The vacancy-Zn pair (V_N–Zn_Al) in AlN (aluminum nitride) (charge -1, spin 1/2, about Cs symmetry, nucleus: N with 4 Al at 1.88 to 1.90 Å, 3.72 Å from the atom with the most spin, mean of 2 alike) was studied in HSE06, where its smallest-magnitude principal value of the ¹⁴N hyperfine tensor equals 11.1 MHz, its ¹⁴N principal hyperfine coupling constant (middle by magnitude) equals 11.2 MHz, its ¹⁴N hyperfine A-tensor eigenvalue with the largest absolute value equals 15.1 MHz and its core spin-polarisation contribution to the ¹⁴N Fermi contact term equals -0.97 MHz.